W(CH₂)(CH₃)₅ on Si-terminated tetragonal WSi₂(112) was studied in optB88-vdW//rev-vdW-DF2 (remark: the same calculation in rev-vdW-DF2 missed its lab check; some starts fell apart, so it may be short-lived), where its formation energy (against W(s), CH4(g) and H2(g)) equals 5.77 eV. the gas-phase dissociation SnH2(SiH3) → SnH(SiH3) + H was studied in r2SCAN-D4//ωB97X-D3(BJ) (remark: not checked against measurements), where its bond dissociation energy at 0 K equals 2.25 eV. The etch step (*Si)2(*SiCl)Si• + NF3(g) → (*Si)2(*SiCl)SiF + NF2(g) (the dangling bond taking F from NF3) on dimerized Si(100)-(2×1) with one terminal Si-Cl bond per dimer atom (simulation cell of 1.18 nm²) was studied in r2SCAN+rVV10, where its Si-F distance at the transition state (a bond that the reaction forms) equals 2.50 Å, its F-N distance at the transition state (a bond that the reaction breaks) equals 1.54 Å and its lower bound on the transition state's imaginary frequency equals 405 cm-1. the electron-induced dipolar dissociation of gaseous AsFCl into F⁻ and AsCl⁺ was studied in PBE0-D3(BJ)//ωB97X-D3(BJ) (remark: not checked against measurements), where its thermochemical threshold energy at 0 K equals 10.06 eV. pseudomorphic W on clean Ti-terminated TiN(111) (film thickness of 2 monolayers) was studied in r2SCAN+rVV10 (remark: the slab's magnetism may be an artefact), where its work function equals 4.55 eV, its shortest distance from the first layer to substrate Ti equals 2.74 Å, its Bader charge per atom of the first layer equals -0.45 e, its magnitude of the top layer's Hirshfeld spin moment per atom equals 0.00 μB and its top layer's d-band centre relative to the Fermi level equals 0.15 eV. substitutional Cu on the Ta site in amorphous Ru₃₇Ta₃₇N₂₆ (unweighted average over sites) was studied in r2SCAN (remark: not checked against measurements; a learned potential made the glass; some hops don't start from their lowest state; only 2 sites gave a value; sites were chosen for an easy hop of the host's atom), where its barrier to hop into a neighbouring Ta vacancy equals 0.32 eV. Ga-doped SiGe (F-43m, 6.25% of Ge sites substituted, 1.5×10²¹ cm⁻³) (ordered alloy, neutral dopants in a periodic supercell, undoped r2SCAN lattice parameters, without SOC) was studied in TASK on r2SCAN geometries (remark: not checked against measurements), where its Fermi level below the valence band edge (undoped host with as many holes in jellium) equals 0.499 eV. Within PBEsol, Pd lattice-matched in-plane to an Mo(110) substrate (remark: the same calculation in r2SCAN+rVV10 missed its lab check on wetting) is found to have an energy per atom to add monolayer 1 from the unstrained bulk metal (negative if it wets) of -0.78 eV, an energy per atom to add monolayer 2 from the unstrained bulk metal of 0.06 eV, an energy per atom to add monolayer 3 from the unstrained bulk metal of 0.14 eV, a change in surface energy from the first monolayer, against the bulk metal of -1.80 J/m², a binding energy per atom of the first monolayer against free atoms (positive if bound) of 5.22 eV and an energy per atom to bury the first monolayer under the substrate's top layer of 0.99 eV. gaseous Ni(C2Me2)(CO)2 (name: (2-butyne)dicarbonylnickel) was studied in ωB97X-D3(BJ), where its Hirshfeld charge on the Ni atom equals -0.01 e, its Hirshfeld charge on the 2-butyne ligand equals -0.01 e and its Hirshfeld charge on each carbonyl ligand equals 0.00 e. the reaction NCCN* → CCN* + N* on Rh(111) was studied in harmonic transition-state theory on r2SCAN+rVV10//rev-vdW-DF2 (remark: the same calculation in rev-vdW-DF2 missed its lab check on barriers; the slab's lower magnetic state isn't used), where its log10 of the forward rate constant in s⁻¹ (200 °C) equals 5.1, its log10 of the forward rate constant in s⁻¹ (300 °C) equals 6.5, its log10 of the forward rate constant in s⁻¹ (400 °C) equals 7.4 and its log10 of the backward rate constant in s⁻¹ (300 °C, per site at unit coverages) equals -3.2. an O vacancy near the interface of HfO₂/SiO₂ on Si(001) (0.1 Å into the amorphous HfO2 from interface 2, the first interface of SiO2 with HfO2, total charge +1, reaction: H in the O vacancy → the vacancy + H on a nearby anion) was studied in HISS + transition-state theory with a kT/h prefactor (remark: one path at one site in one model; the products have a lower arrangement; not checked against measurements), where its log10 of the zero-point-corrected reverse rate per second (at 125 °C) equals 6.4 and its log10 of the zero-point-corrected reverse rate per second (at 400 °C) equals 9.3. The 24 Ga atoms in amorphous Ga-Zn-O with Ga:Zn = 1:2 (pristine, quenched model 1) was studied in r2SCAN with semicore states (remark: such values missed their lab check; a learned potential made the glass), where its mean size of the quadrupole coupling C_Q of ⁷¹Ga (over all) equals 16.1 MHz, its mean size of the quadrupole coupling C_Q of ⁷¹Ga (over the 21 bonded to 4 O) equals 16.1 MHz and its mean size of the quadrupole coupling C_Q of ⁷¹Ga (over the 3 bonded to 5 O) equals 16.4 MHz. O₂ as a molecular interstitial in an amorphous oxide with cation composition In:Ga = 2:1 (cavity-adjacent site, triplet η¹-O₂ on In when q = 0, r(In–O) = 2.46 Å, terminal O not metal-coordinated) was studied in r2SCAN (remark: a learned potential made the glass; not checked against measurements, and a related check on crystals missed; one site in one model), where its effective correlation energy U equals 0.52 eV. A C atom (in C3H9Si; bonded to 3 H and Si; one of 3 alike) of the adsorbed product of the step SiMe3(NMe2) → SiMe3* + NMe2* on bare Cu(100) (coverage 0.99 per nm²) was studied in PBEsol ΔSCF on r2SCAN+rVV10 geometries (remark: its lab check passed, but had no case like this; the product may have lower forms), where its core-level C 1s binding energy (from the Fermi level, calibrated to one measured line) equals 283.76 eV. The initial uptake of MoCl5 after the inhibitor aniline (100 Pa; a layer with a one-molecule gap in each cell wherever it stays) on bare Mo(110) versus dried amorphous SiO2, with strained, exposed Si and 1.4 free OH per nm² (precursor at 10 Pa) was studied in transition-state theory on rev-vdW-DF2//r2SCAN+rVV10 (no better than guessing on published processes) (remark: this method missed its lab check on sticking probabilities; first steps on ideal surfaces, not a film's selectivity; one patch of a glass that a learned potential made; the limits are for a further step that takes 1 s or no time; the slab has a lower form; this approach missed its lab check on selectivity; uptake on Mo(110) may be too high; uptake on dried SiO2 is rough), where its lower limit of log10 of the uptake rate on Mo(110) over that on dried SiO2 (550 °C) equals 0.0 and its upper limit of log10 of the uptake rate on Mo(110) over that on dried SiO2 (550 °C) equals 1.6. The recoil ejection of SiF3 from the surface of H-passivated Si₀.₅Ge₀.₅(100)-2×1 (one H on every dimer atom) after an uptake of 2.4 HF/nm² (single trajectory, recoil energy 4.088 eV, whole SiF₃ group kicked along the outward surface normal, 1 Si–Ge bond to the surface, group's Si atom 1.01 Å below the topmost atom, 1.22 nm² cell, 0 K) was studied in r2SCAN molecular dynamics, where its force pulling the SiF3 back (at 17.8 fs) equals 1.75 eV/Å, its force pulling the SiF3 back (at 37.3 fs) equals 1.85 eV/Å, its force pulling the SiF3 back (at 59.8 fs) equals 1.69 eV/Å, its force pulling the SiF3 back (at 89.8 fs) equals 1.40 eV/Å and its force pulling the SiF3 back (at 131.8 fs) equals 0.58 eV/Å. An O atom (bonded to 2 In and 2 Zn; 3.97 Å from the defect) at interstitial H (charge -1; as a hydroxyl; nearest metals Zn at 2.4 Å, In at 2.5 Å, Zn at 2.6 Å, In at 2.6 Å and Zn at 2.8 Å) in amorphous In-Zn oxide (In:Zn = 1:3) was studied in LAK on r2SCAN geometries (remark: such values missed their lab check; a learned potential made the glass; metals trap two of the electrons, and in HSE06 such forms are almost never as stable as charge +1; includes a lasting rearrangement of the glass), where its quadrupole coupling C_Q of ¹⁷O equals 2.79 MHz. Within binary-encounter-Bethe (BEB) theory on Hartree-Fock orbitals with an ωB97M-V threshold, gaseous ZnEt(iBu) (name: ethyl(isobutyl)zinc) (remark: not checked against measurements) is found to have a peak total electron-impact ionization cross section of 19.2 Å² and an electron energy at the peak of the ionization cross section of 76 eV. Within B3LYP-D4/C-PCM, the first intermediate in the aqueous cleavage of the Si-Si bond of Si(OSiH3)3-SiH3 (a cluster model of silicon under its native oxide) by HF (3 further explicit waters, etchant at 1 mol/L, associative path; at this point: adduct) is found to have a Si-Si distance (bond to the leaving group) of 2.345 Å, a Si-F distance (new bond) of 1.754 Å and an angle between the new bond and the bond to the leaving group of 92 degrees. BaTl4 in C2/m (r2SCAN structure, axes b < c < a) was studied in LAK, where its product ρλ of resistivity and mean free path (constant mean free path, from the conductivity's mean over directions) equals 27.6 ×10⁻¹⁶ Ω m². ZnMe2 adsorbed on hydroxylated β-Ga2O3(010), with 5.8 terminal OH and 5.8 bridging OH per nm² (non-dissociative adsorption, θ = 0.73 nm⁻²) was studied in ωB97M-V//r2SCAN+rVV10 (remark: not checked against measurements; at best metastable, as a reacted form is lower in r2SCAN+rVV10), where its adsorption energy (negative if bound) equals -0.75 eV. adsorbed CH₂CHCHC on Mo(110) was studied in rev-vdW-DF2, where its net Bader charge on the adsorbate equals -1.54 e, its work function change on adsorption (one adsorbate per 1.12 nm²) equals -0.43 eV and its highest harmonic wavenumber of the adsorbate equals 3033 cm-1. An inhibitor layer of phenol (bound by phenol → C6H5O* + H*, opening a bond of the surface) on a-Si₃N₄ slab terminated by NH₂ (4.3 nm⁻²) and NH (4.3 nm⁻²) (A = 1.16 nm² per cell) was studied in rev-vdW-DF2//r2SCAN+rVV10 (remark: r2SCAN+rVV10 missed its lab check on layers' densities and losses; one patch of a glass that a learned potential made; sensitive to the site; the slab has a lower form), where its reaction energy per added molecule (from 0 to 0.9 per nm²) equals -1.61 eV, its reaction energy per added molecule (from 0.9 to 1.7 per nm²) equals -1.65 eV and its reaction energy per added molecule (from 1.7 to 2.6 per nm²) equals -0.97 eV. The reaction O-H* + Hf(MeCp)2Me(OMe) → O-Hf(MeCp)2(OMe)* + CH4 (Hf(MeCp)2Me(OMe) = methoxo(methyl)bis(methylcyclopentadienyl)hafnium) at a full inhibitor layer of (dimethylamino)trimethylsilane (bound by SiMe3(NMe2) + H* → SiC3H9* + C2H7N; 2.5 per nm²), less one molecule per cell, on a-HfO₂ slab with 6.7 surface OH per nm² (A = 1.19 nm² per cell) was studied in HSE06-D3(BJ)//r2SCAN+rVV10 (remark: not checked against measurements; a spectator ligand has slipped on or left its metal; one patch of a glass that a learned potential made), where its reaction energy (from the separated reactants to the adsorbed products) equals -1.52 eV.